WNbTa2S8 (space group Pmm2), Br_S defect (site 4 of 4), 1 of 32 replaced; optB88-vdW; mean density of states in a window of roughly ±0.4 eV centred on E_F 0.501 states/eV per atom
AlPd3Sr2Si4 (space group P-4m2), neutral Si_Pd defect (5-fold site), supercell of 30 atoms; DFT-HSE06; mean density of states in a window of roughly ±0.4 eV centred on E_F 0.279 states/eV per atom
RuCo3Sc4C8 (space group I-42m); DFT-HSE06; mean density of states in a window of roughly ±0.4 eV centred on E_F 0.205 states/eV per atom; enthalpy of mixing ΔH_mix from the P4/nmm end members ScRuC2 and ScCoC2 2.988 meV per atom
Ni3PdGeSi3 (space group R3), neutral Vac_Si defect, supercell of 32 atoms; HSE12s (remark: doubtful: the average over energy may be far from the value at the Fermi level itself, and can even change the other way); mean density of states in a window of roughly ±0.4 eV centred on E_F 0.263 states/eV per atom
Ta3Nb5 (space group P4/mmm), neutral Nb vacancy (site 3 of 3), 32-atom cell; DFT-HSE06; mean density of states in a window of roughly ±0.4 eV centred on E_F 1.113 states/eV per atom
Al12CoMn (space group Amm2), neutral Mn_Al defect (next to 9 Al and 2 Co), supercell of 42 atoms; DFT-PBEsol; mean density of states in a window of roughly ±0.4 eV centred on E_F 0.356 states/eV per atom; DOS spin polarization near E_F -8.84 %; total magnetic moment per cell 3.04 Bohr magnetons; maximum site-projected spin moment 2.958 Bohr magnetons
SnGa2Sc5 (space group Fmmm), Zn_Sn defect, 1 of 4 replaced; HSE12s; mean density of states in a window of roughly ±0.4 eV centred on E_F 0.712 states/eV per atom
1T-titanium ditelluride; vdW-DF-cx; mean density of states in a window of roughly ±0.4 eV centred on E_F 0.529 states/eV per atom
Al8LaMg3 (space group P3m1); DFT (LDA); mean density of states in a window of roughly ±0.4 eV centred on E_F 0.409 states/eV per atom
Ge3Bi2S6 (space group Cm); DFT-HSE06; mean density of states in a window of roughly ±0.4 eV centred on E_F 0.145 states/eV per atom
AgPtMg2Ba (space group Fmm2); SCAN+rVV10; mean density of states in a window of roughly ±0.4 eV centred on E_F 0.419 states/eV per atom
CuIrCa2N (space group P4/mmm), neutral Vac_Ir defect, supercell of 30 atoms; BEEF-vdW; mean density of states in a window of roughly ±0.4 eV centred on E_F 0.390 states/eV per atom
PdPt2Co5 (space group I4/mmm), Au_Co defect (next to 6 Co, 2 Pd and 4 Pt), 1 of 20 replaced; r2SCAN+rVV10; mean density of states in a window of roughly ±0.4 eV centred on E_F 0.800 states/eV per atom; DOS spin polarization near E_F -67.35 %; maximum site-projected spin moment 2.177 Bohr magnetons
Ta6Mo (space group R-3m); vdW-DF3-opt2; mean density of states in a window of roughly ±0.4 eV centred on E_F 1.195 states/eV per atom
VRu3Si2 (space group P4/mmm), neutral Ru vacancy (14-fold site), 24-atom cell; DFT (LDA); mean density of states in a window of roughly ±0.4 eV centred on E_F 0.601 states/eV per atom; total magnetic moment per cell 0.005 Bohr magnetons; maximum site-projected spin moment 0.001 Bohr magnetons
Co4Fe3 (space group R-3m); DFT (LDA); mean density of states in a window of roughly ±0.4 eV centred on E_F 1.072 states/eV per atom; DOS spin polarization near E_F -56.25 %; maximum site-projected spin moment 2.561 Bohr magnetons
hcp aluminum, Zn_Al defect, 1 of 48 replaced; DFT (LDA); mean density of states in a window of roughly ±0.4 eV centred on E_F 0.430 states/eV per atom
CaCuBi (space group P63mc), Te substituting for Bi, 1 in 8; SG4; mean density of states in a window of roughly ±0.4 eV centred on E_F 0.279 states/eV per atom
Bi2Mg (space group C2/m), neutral Bi_Mg defect, supercell of 36 atoms; HISS (remark: doubtful: the cells may differ in a second way, such as a distortion that only some of them made, so their differences needn't come from the stated change); mean density of states in a window of roughly ±0.4 eV centred on E_F 0.361 states/eV per atom
Y2Pt3AuGa4 (space group P-4m2), neutral Pt vacancy (5-fold site), 30-atom cell; DFT-r2SCAN; mean density of states in a window of roughly ±0.4 eV centred on E_F 0.508 states/eV per atom
In3Ir (space group Pnma); vdW-DF3-opt1; mean density of states in a window of roughly ±0.4 eV centred on E_F 0.395 states/eV per atom
W3Ti (space group R-3m), Re_W defect, 1 of 24 replaced; DFT-PBEsol; mean density of states in a window of roughly ±0.4 eV centred on E_F 0.782 states/eV per atom
MgHfNi4 (space group F-43m), neutral Ni vacancy, 24-atom cell; TPSS; mean density of states in a window of roughly ±0.4 eV centred on E_F 0.763 states/eV per atom
mitrofanovite Pt3Te4; MS-B86bl; mean density of states in a window of roughly ±0.4 eV centred on E_F 0.326 states/eV per atom